Relaxed structures from a DFT study of Si on Al's site at the As core of the 90° Shockley partial in AlAs (F-43m)

They can include metastable forms and reference structures, such as a clean host or a free molecule. Learned potentials proposed many of the starting structures, and made any amorphous part.

The defect in the dipole's cell (Al287As288Si, charge -1), relaxed in r2SCAN:
576
Lattice="19.6482 -19.728 0.0167 22.0094 19.728 -0.0284 0 0 16.0645" pbc="T T T"
As 20.438 -16.857 0.029
Al 22.737 -16.031 0.025
As 22.631 -13.572 0.014
As 15.691 -13.547 0.027
Al 18.015 -12.729 0.021
As 10.992 -10.275 0.028
As 17.979 -10.265 0.014
Al 13.325 -9.426 0.007
Al 20.301 -9.45 0.007
As 20.331 -6.988 0.003
Al 29.483 -6.277 0.004
Al 8.608 -6.132 0.025
Al 15.715 -6.144 0.002
As 29.479 -3.856 -0.004
As 8.515 -3.675 0.027
Al 3.808 -2.87 0.023
Al 18.21 -2.865 -0.003
As 38.124 -0.407 0.02
Al 1.098 0.413 0.034
Al 7.932 0.398 0.047
As 35.491 2.88 0.046
Al 23.547 3.701 -0.011
Al 37.816 3.718 0.014
Al 16.695 3.765 -0.006
As 30.689 6.028 0.025
As 16.757 6.209 0.001
As 23.646 6.164 -0.005
Al 19.052 7.013 -0.004
Al 25.981 6.969 0.001
Al 33 6.96 0.016
As 26.005 9.437 0.002
As 19.061 9.468 0.004
Al 14.446 10.242 0.018
Al 21.364 10.287 -0.002
Al 28.335 10.258 0.015
As 21.313 12.748 0.001
As 28.3 12.728 0.002
Al 16.675 13.558 0.02
Al 23.624 13.564 -0.002
As 23.503 16.024 -0.007
Al 18.829 16.864 0.013
As 36.199 -3.701 0.058
Al 31.696 -2.899 0.106
As 31.32 -0.463 0.121
As 3.435 -0.423 0.085
Al 35.763 0.423 0.092
Al 30.694 3.507 0.089
As 14.403 12.692 0.055
Al 13.981 0.618 0.249
Al 11.656 0.605 1.362
As 12.256 -3.578 1.864
Al 24.392 0.407 1.927
As 10.977 2.932 1.923
As 16.987 -16.835 2.044
Al 19.298 -16.015 2.038
As 19.179 -13.558 2.028
As 26.07 -13.532 1.993
Al 14.512 -12.724 2.038
Al 21.489 -12.742 2.021
As 14.49 -10.251 2.024
As 21.444 -10.285 2.014
As 28.337 -10.283 1.99
Al 23.749 -9.464 2.01
Al 30.652 -9.52 2.002
Al 9.83 -9.409 2.04
Al 16.824 -9.431 2.024
As 30.629 -7.09 2
As 16.857 -6.965 2.024
As 23.762 -7.013 2.005
As 9.839 -6.914 2.03
Al 19.195 -6.152 2.014
Al 26.069 -6.218 1.997
Al 12.189 -6.062 1.959
As 26.135 -3.775 1.99
As 5.027 -3.679 2.038
As 19.328 -3.691 2.016
Al 21.67 -2.858 1.998
Al 28.416 -2.942 1.99
Al 14.7 -2.814 1.986
As 28.942 -0.586 1.979
As 22.028 -0.41 1.984
Al 17.55 0.414 2.027
Al 39.312 0.436 1.999
As 4.232 2.864 2.012
As 17.776 2.876 2.001
As 24.721 2.862 1.981
Al 27.104 3.644 1.983
Al 6.496 3.749 1.97
Al 20.081 3.709 2
Al 13.242 3.798 1.968
As 27.161 6.122 1.998
As 34.194 6.147 2.025
As 13.3 6.234 1.999
As 20.183 6.171 2.003
Al 29.515 6.91 2.032
Al 8.719 7.006 1.956
Al 15.604 7.003 2.007
Al 22.495 6.997 2.002
As 15.605 9.45 2.019
As 29.527 9.41 2.016
As 22.522 9.462 2.006
Al 17.898 10.277 2.008
Al 24.842 10.282 2.007
As 17.847 12.734 2.012
As 24.806 12.748 2.007
Al 20.141 13.562 2.007
Al 27.13 13.583 2.011
As 20.017 16.02 2.001
Al 22.31 16.85 1.998
As 21.984 19.305 1.998
Al 32.888 -6.208 2.067
As 32.804 -3.75 2.121
Al 35.046 -2.858 2.074
Al 7.353 -2.798 2.068
As 15.274 -0.419 2.062
As 34.606 -0.419 2.112
Al 4.644 0.417 2.068
As 31.936 2.775 2.128
Al 34.271 3.673 2.061
As 7.023 -0.349 2.187
Al 32.113 0.307 2.287
As 11.797 -0.389 3.679
Al 27.756 0.353 3.832
Al 11.199 -2.76 3.933
As 20.449 -16.854 4.045
Al 22.75 -16.029 4.041
As 22.635 -13.572 4.029
As 15.704 -13.54 4.042
Al 18.025 -12.725 4.037
Al 24.933 -12.749 4.018
As 10.994 -10.271 4.046
As 17.988 -10.265 4.029
As 24.884 -10.298 4.014
Al 27.188 -9.502 4.003
Al 13.318 -9.394 4.025
Al 20.308 -9.449 4.024
As 27.178 -7.067 4.005
As 20.339 -6.99 4.019
As 13.335 -6.905 4.001
Al 29.491 -6.34 4.012
Al 22.654 -6.161 4.012
Al 15.696 -6.116 4.03
Al 8.681 -6.013 4.04
As 29.474 -3.933 3.969
As 15.799 -3.65 4.037
As 22.775 -3.704 4.009
As 36.252 -3.73 4.029
As 8.71 -3.496 4.047
Al 3.786 -2.88 4.037
Al 25.095 -2.883 3.992
Al 18.183 -2.846 4.02
As 3.442 -0.426 4.03
As 25.423 -0.433 3.97
As 38.234 -0.407 4.015
Al 1.12 0.418 4.019
Al 14.095 0.394 4.036
Al 20.923 0.425 4.019
Al 35.907 0.445 3.978
As 28.255 2.796 4.001
As 14.332 2.867 3.961
As 21.222 2.88 4.004
As 7.571 3.008 4.004
Al 16.629 3.695 4
Al 23.558 3.703 3.987
Al 37.828 3.728 4.027
Al 9.873 3.781 3.953
As 9.864 6.226 3.958
As 16.724 6.157 4.01
As 23.659 6.171 4.002
Al 12.161 7.018 4.003
Al 19.027 6.984 4.008
Al 25.994 6.986 3.999
Al 33 6.966 4.033
As 19.047 9.444 4.011
As 12.15 9.455 4.007
As 26.027 9.462 4.009
Al 14.45 10.252 4.02
Al 21.352 10.273 4.013
Al 28.362 10.299 4.014
As 14.416 12.699 4.034
As 21.305 12.735 4.013
As 28.36 12.792 4.011
Al 16.697 13.542 4.021
Al 23.614 13.555 4.013
As 23.488 16.014 4.007
Al 18.869 16.86 4.011
As 18.58 -0.404 4.076
As 35.511 2.891 4.052
Al 30.679 3.542 4.105
As 30.677 6.052 4.062
Al 31.688 -3.045 4.196
Al 8.046 0.607 4.28
As 31.336 -0.623 4.651
Al 10.369 0.599 5.388
As 28.98 -0.596 5.719
As 10.987 2.932 5.939
As 19.182 -13.557 6.047
As 26.068 -13.531 6.04
Al 14.523 -12.714 6.045
Al 21.494 -12.74 6.04
As 21.451 -10.279 6.033
As 28.34 -10.283 6.013
As 14.495 -10.245 6.03
Al 23.758 -9.453 6.02
Al 30.649 -9.504 6.035
Al 9.829 -9.401 6.048
Al 16.83 -9.433 6.034
As 30.641 -7.069 6.037
As 16.866 -6.972 6.025
As 23.78 -6.998 6.019
As 9.837 -6.909 6.047
Al 19.2 -6.155 6.025
Al 26.092 -6.202 6.011
Al 12.186 -6.057 6.029
As 5.002 -3.711 6.037
As 19.333 -3.697 6.019
As 26.18 -3.749 6.002
As 12.245 -3.57 6.029
Al 28.5 -3.01 5.962
Al 21.671 -2.861 6.014
Al 35.132 -2.925 6.044
Al 7.315 -2.815 6.039
As 34.898 -0.458 5.984
As 22.039 -0.414 6.019
Al 24.364 0.434 5.98
Al 39.366 0.436 6.015
As 4.223 2.869 6.039
As 17.752 2.874 6.013
As 24.701 2.884 6.002
Al 6.496 3.748 6.038
Al 13.274 3.727 5.979
Al 20.07 3.701 6.006
Al 27.066 3.684 5.975
As 13.295 6.18 5.995
As 20.176 6.166 6.015
As 27.147 6.153 6.013
As 34.208 6.166 6.04
Al 8.721 7.001 5.979
Al 15.593 6.989 6.015
Al 22.493 6.989 6.01
Al 29.493 6.958 6.036
As 15.599 9.441 6.025
As 29.518 9.444 6.029
As 22.517 9.453 6.019
Al 17.899 10.257 6.019
Al 24.838 10.269 6.018
As 17.858 12.71 6.017
As 24.795 12.733 6.02
Al 20.148 13.556 6.024
Al 27.118 13.559 6.016
As 20.031 16.016 6.019
Al 22.324 16.852 6.022
As 22.048 19.314 6.023
As 16.986 -16.84 6.065
Al 19.3 -16.018 6.058
Al 32.938 -6.283 6.084
As 32.908 -3.847 6.138
Al 14.66 -2.789 6.064
As 6.747 -0.415 6.112
Al 4.473 0.406 6.079
Al 17.381 0.426 6.068
Al 34.303 3.699 6.065
As 14.995 -0.344 6.184
As 31.979 2.802 6.151
Al 32.647 0.415 6.427
As 10.219 -0.408 7.689
Al 27.969 0.411 7.839
Al 10.832 -2.787 7.944
As 25.572 -0.416 7.927
As 22.642 -13.562 8.049
Al 24.93 -12.702 8.034
As 17.983 -10.264 8.046
As 24.9 -10.253 8.03
Al 27.211 -9.458 8.018
Al 13.325 -9.422 8.04
Al 20.306 -9.445 8.04
As 20.34 -6.982 8.036
As 27.227 -7.004 8.022
As 13.364 -6.95 8.015
Al 22.661 -6.156 8.027
Al 29.537 -6.219 8.034
Al 15.714 -6.142 8.035
As 29.602 -3.754 8.019
As 36.273 -3.788 8.037
As 15.846 -3.686 8.028
As 22.795 -3.692 8.02
Al 18.206 -2.862 8.029
Al 25.123 -2.861 7.997
As 18.584 -0.419 8.022
As 38.285 -0.428 8.032
Al 20.905 0.43 8.005
Al 35.98 0.401 7.966
As 7.634 2.872 8.019
As 21.207 2.884 8.019
As 28.26 2.854 7.977
As 14.412 3.016 8.013
Al 23.543 3.711 8.009
Al 37.816 3.717 8.048
Al 9.889 3.761 7.953
Al 16.694 3.769 8.024
As 9.859 6.204 7.981
As 16.755 6.214 8.027
As 23.644 6.172 8.024
Al 12.164 6.979 8.005
Al 19.052 7.015 8.027
Al 25.979 6.976 8.025
Al 32.996 6.977 8.041
As 12.155 9.418 8.012
As 26.002 9.442 8.033
As 19.059 9.469 8.034
Al 14.455 10.22 8.045
Al 21.364 10.284 8.031
Al 28.332 10.262 8.042
As 21.313 12.744 8.036
As 28.297 12.731 8.034
Al 16.713 13.493 8.032
Al 23.625 13.56 8.033
As 23.504 16.02 8.034
Al 18.881 16.834 8.035
As 20.449 -16.855 8.069
Al 22.745 -16.025 8.061
As 15.691 -13.549 8.058
Al 18.018 -12.728 8.055
As 10.991 -10.262 8.062
Al 8.606 -6.128 8.058
As 8.511 -3.672 8.061
Al 3.81 -2.875 8.061
As 3.451 -0.425 8.132
Al 1.122 0.416 8.092
Al 7.927 0.396 8.081
As 35.496 2.84 8.067
Al 30.652 3.629 8.082
As 30.664 6.112 8.054
As 14.426 12.664 8.08
Al 31.919 -3.03 8.209
Al 13.98 0.618 8.281
As 32.489 -0.626 8.719
Al 11.655 0.603 9.394
As 34.751 -0.614 9.836
As 12.255 -3.577 9.896
As 28.834 -0.475 9.917
Al 24.388 0.424 9.948
As 26.07 -13.531 10.026
As 21.453 -10.276 10.046
As 28.336 -10.283 10.023
Al 30.65 -9.53 10.031
Al 23.761 -9.448 10.041
As 30.635 -7.097 10.03
As 23.786 -6.991 10.034
Al 19.192 -6.155 10.044
Al 26.096 -6.185 10.025
Al 12.188 -6.06 9.992
As 19.327 -3.692 10.044
As 26.191 -3.723 10.011
Al 21.669 -2.856 10.022
Al 28.501 -2.937 10.014
Al 14.699 -2.812 10.019
As 22.03 -0.406 10.007
As 4.235 2.864 10.049
As 10.977 2.93 9.955
As 17.777 2.88 10.033
As 24.707 2.875 10.011
Al 6.497 3.749 10.004
Al 20.082 3.713 10.035
Al 27.078 3.666 10.014
Al 13.243 3.794 10.001
As 27.152 6.138 10.033
As 34.157 6.091 10.043
As 13.302 6.229 10.031
As 20.181 6.176 10.038
Al 8.719 7.005 9.988
Al 15.607 6.996 10.04
Al 22.496 6.998 10.038
As 22.52 9.462 10.044
Al 17.901 10.266 10.049
Al 24.842 10.278 10.045
As 24.804 12.745 10.046
Al 20.145 13.552 10.049
Al 27.128 13.58 10.048
Al 22.313 16.846 10.043
As 16.992 -16.841 10.075
Al 19.304 -16.014 10.074
As 19.181 -13.556 10.061
Al 14.486 -12.755 10.064
Al 21.493 -12.736 10.054
As 14.478 -10.273 10.055
Al 9.829 -9.404 10.074
Al 16.815 -9.443 10.055
As 16.853 -6.974 10.055
As 9.838 -6.91 10.063
Al 32.927 -6.322 10.129
As 5.025 -3.682 10.078
Al 35.142 -3.044 10.06
Al 7.351 -2.799 10.105
As 15.275 -0.418 10.095
Al 4.644 0.417 10.115
Al 17.549 0.418 10.06
Al 39.316 0.432 10.063
As 31.78 2.791 10.135
Al 34.212 3.597 10.055
Al 29.498 6.943 10.073
As 15.608 9.441 10.056
As 29.52 9.433 10.055
As 17.851 12.722 10.061
As 20.02 16.011 10.053
As 21.986 19.302 10.056
As 32.891 -3.891 10.242
As 7.023 -0.35 10.226
Al 31.068 0.43 10.385
As 11.799 -0.39 11.711
Al 27.712 0.388 11.902
Al 24.933 -12.747 12.049
As 24.885 -10.295 12.046
Al 27.188 -9.498 12.034
As 27.179 -7.057 12.034
As 20.336 -6.994 12.046
As 13.334 -6.911 12.032
Al 29.494 -6.338 12.035
Al 22.652 -6.163 12.038
As 29.485 -3.916 12.009
As 22.774 -3.704 12.028
Al 25.092 -2.883 12.015
Al 11.2 -2.76 11.966
Al 18.183 -2.847 12.049
As 25.401 -0.428 11.995
As 38.082 -0.418 12.011
Al 35.702 0.425 11.976
As 28.223 2.817 12.045
As 14.333 2.866 11.995
As 21.223 2.879 12.038
As 35.469 2.868 12.045
As 7.572 3.006 12.036
Al 16.63 3.694 12.035
Al 23.56 3.701 12.034
Al 37.811 3.704 12.041
Al 9.873 3.777 11.985
As 9.863 6.222 11.989
As 16.725 6.156 12.047
As 23.66 6.168 12.041
Al 12.16 7.011 12.033
Al 19.027 6.986 12.048
Al 25.995 6.979 12.049
As 12.148 9.445 12.037
As 26.028 9.456 12.049
As 28.36 12.79 12.05
As 20.45 -16.855 12.081
Al 22.751 -16.028 12.075
As 15.683 -13.563 12.069
As 22.634 -13.571 12.061
Al 18.01 -12.738 12.066
As 10.992 -10.281 12.075
As 17.979 -10.276 12.058
Al 20.302 -9.455 12.053
Al 13.316 -9.402 12.055
Al 15.694 -6.12 12.061
Al 8.681 -6.014 12.076
As 15.799 -3.653 12.068
As 36.242 -3.745 12.119
As 8.711 -3.498 12.081
Al 3.783 -2.881 12.077
As 3.429 -0.428 12.075
As 18.583 -0.404 12.105
Al 1.103 0.416 12.077
Al 14.096 0.394 12.07
Al 20.928 0.424 12.051
Al 30.627 3.594 12.134
As 30.662 6.082 12.11
Al 32.998 6.953 12.059
As 19.044 9.448 12.058
Al 14.457 10.217 12.072
Al 21.351 10.273 12.053
Al 28.36 10.299 12.06
As 14.428 12.653 12.114
As 21.301 12.736 12.06
Al 16.697 13.52 12.078
Al 23.612 13.554 12.053
As 23.483 16.014 12.054
Al 18.851 16.856 12.053
Al 31.71 -3.057 12.23
Al 8.05 0.606 12.315
As 31.174 -0.617 12.655
Al 10.373 0.599 13.422
As 28.858 -0.63 13.796
As 28.334 -10.289 14.042
As 23.76 -7.011 14.048
Al 26.069 -6.221 14.043
As 26.129 -3.769 14.029
As 19.331 -3.701 14.046
Al 28.443 -3.059 14.014
Al 21.67 -2.866 14.043
As 22.041 -0.42 14.05
Al 24.369 0.422 14.04
As 10.988 2.933 13.972
As 17.753 2.872 14.047
As 24.704 2.873 14.047
Al 13.275 3.728 14.012
Al 20.072 3.697 14.043
As 13.295 6.18 14.03
Al 8.719 6.997 14.008
Al 22.493 6.985 14.049
As 16.964 -16.845 14.086
Al 19.285 -16.027 14.083
As 19.169 -13.566 14.076
As 26.066 -13.534 14.071
Al 14.516 -12.727 14.079
Al 21.483 -12.748 14.07
As 14.49 -10.255 14.059
As 21.44 -10.288 14.063
Al 23.747 -9.465 14.051
Al 30.643 -9.513 14.061
Al 9.83 -9.411 14.083
Al 16.825 -9.44 14.065
As 30.619 -7.08 14.066
As 16.862 -6.977 14.055
As 9.839 -6.917 14.078
Al 32.907 -6.277 14.126
Al 19.197 -6.159 14.054
Al 12.186 -6.061 14.06
As 5.004 -3.712 14.071
As 12.247 -3.573 14.06
Al 35.046 -2.92 14.105
Al 7.318 -2.816 14.072
Al 14.662 -2.791 14.095
As 6.75 -0.416 14.145
As 34.728 -0.417 14.054
Al 4.477 0.406 14.111
Al 17.384 0.423 14.1
Al 39.232 0.422 14.052
As 32.002 2.744 14.134
As 4.224 2.868 14.071
Al 6.496 3.747 14.069
Al 27.074 3.657 14.067
Al 34.313 3.679 14.092
As 27.152 6.131 14.063
As 34.198 6.146 14.067
As 20.177 6.162 14.051
Al 29.496 6.943 14.106
Al 15.595 6.983 14.057
As 15.602 9.432 14.079
As 22.518 9.449 14.055
As 29.519 9.432 14.073
Al 17.894 10.269 14.068
Al 24.839 10.266 14.055
As 17.845 12.729 14.087
As 24.797 12.73 14.054
Al 20.136 13.568 14.065
Al 27.119 13.559 14.052
As 20.004 16.033 14.07
Al 22.301 16.859 14.06
As 21.955 19.317 14.051
As 32.834 -3.836 14.211
As 14.997 -0.345 14.217
Si 32.478 0.362 14.35
As 10.223 -0.409 15.721
Al 27.19 -9.488 16.05
As 13.364 -6.953 16.046
Al 25.099 -2.873 16.046
Al 10.834 -2.789 15.975
As 25.564 -0.439 15.981
Al 28.009 0.3 16.02
Al 20.91 0.422 16.042
As 28.29 2.774 16.04
As 14.412 3.017 16.046
Al 9.89 3.764 15.986
As 9.859 6.207 16.013
Al 12.164 6.985 16.038
As 12.152 9.425 16.044
Al 24.92 -12.717 16.066
As 24.881 -10.274 16.062
As 27.181 -7.049 16.053
Al 22.651 -6.165 16.061
As 15.848 -3.688 16.06
As 22.775 -3.704 16.053
As 18.587 -0.423 16.054
As 7.635 2.873 16.05
As 21.21 2.876 16.053
